When TcPd6Au (C2/m) is calculated with DFT-PBEsol, the bulk modulus is 218 GPa.
We ran DFT-r2SCAN on RaHfSe3 (Pnma) and found that its bulk modulus is 35 GPa.
When K1 Sc17 Se25 (P1, #1) is calculated with DFT-r2SCAN, the bulk modulus is 24 GPa.
We ran r²SCAN+rVV10 on Cs1 S1 Se2 Sn1 (P-1, #2) and found that its bulk modulus is 20 GPa.
When Cs10P2Te3 (Cmmm) is calculated with DFT-r2SCAN, the bulk modulus is 12 GPa.
When Ru2RhGe3 (P212121) is calculated with DFT-r2SCAN, the bulk modulus is 163 GPa.
We ran DFT-r2SCAN on Ag4 Ge3 Te8 Ti1 (R-3m, #166) and found that its bulk modulus is 59 GPa.
When Pd3Hg7 (Im-3m) is calculated with DFT-r2SCAN, the bulk modulus is 68 GPa.
We ran DFT-r2SCAN on Ge3 Sb1 Te2 (P3m1, #156) and found that its bulk modulus is 29 GPa.
We ran r²SCAN+rVV10 on As1 Ba4 Br1 Te2 (Cmmm, #65) and found that its bulk modulus is 30 GPa.
We ran DFT-r2SCAN on B24 Ba3 La1 (Im-3m, #229) and found that its bulk modulus is 159 GPa.
When C1 Dy2 F2 (P4/nmm, #129) is calculated with r²SCAN+rVV10, the bulk modulus is 120 GPa.
We ran r²SCAN+rVV10 on cubic antiperovskite Sr3SiO (Pm-3m, #221) and found that its bulk modulus is 54 GPa.
When Cu3 I6 Y1 (Pmn2_1, #31) is calculated with r²SCAN+rVV10, the bulk modulus is 18 GPa.
When Ni3SnBi2 (P63/mmc) is calculated with DFT-r2SCAN, the bulk modulus is 51 GPa.
We ran DFT-r2SCAN on Bi1 Li1 Mo1 O6 Sr1 (P2_1/m, #11) and found that its bulk modulus is 34 GPa.
We ran r²SCAN+rVV10 on Cs2 H4 Mg1 (I4/mmm, #139) and found that its bulk modulus is 20 GPa.
We ran DFT-r2SCAN on Ga3 Mo1 Ti5 (P6_3/mcm, #193) and found that its bulk modulus is 134 GPa.
We ran r²SCAN+rVV10 on CsRbMo3Tc3Sb3Se3 (P21/m) and found that its bulk modulus is 33 GPa.
We ran DFT-r2SCAN on Cu2 Ni1 Si1 (P2_1/m, #11) and found that its bulk modulus is 187 GPa.
We ran r²SCAN+rVV10 on Ag1 Al2 Na1 Se4 (I-4, #82) and found that its bulk modulus is 47 GPa.
When magnesium telluride (MgTe) (P-3m1, #164) is calculated with r²SCAN+rVV10, the bulk modulus is 22 GPa.
We ran DFT-r2SCAN on As3 Ge4 Hf6 Pd4 Pt3 (R3, #146) and found that its bulk modulus is 132 GPa.
We ran DFT (LDA) on Mg2 Ni1 Y2 (I4/mmm, #139) and found that its bulk modulus is 57 GPa.
When Hf2 N6 Rb1 W3 (P-6m2, #187) is calculated with DFT-r2SCAN, the bulk modulus is 246 GPa.
When Ca1 Hf6 Li18 Mg2 N24 Zr6 (P-3m1, #164) is calculated with DFT-r2SCAN, the bulk modulus is 152 GPa.
When lead zirconium oxide (PbZrO3) (R-3, #148) is calculated with DFT-r2SCAN, the bulk modulus is 36 GPa. Measurements on PbZrO3 (orthorhombic perovskite, Pbam) find a bulk modulus of 154 GPa.
We ran DFT-r2SCAN on Ti6Al2Ge4C3 (C2/c) and found that its bulk modulus is 137 GPa.
We ran DFT-r2SCAN on Zr2Nb2C3As (R-3m) and found that its bulk modulus is 226 GPa.
When TiSnO4 (Pbcn) is calculated with DFT-r2SCAN, the bulk modulus is 214 GPa.
We ran DFT-r2SCAN on C19 Hf26 Mo2 N13 Ta4 (P4/mmm, #123) and found that its bulk modulus is 267 GPa.
We ran DFT-r2SCAN on C1 Co3 Pt1 (Pm-3m, #221) and found that its bulk modulus is 229 GPa.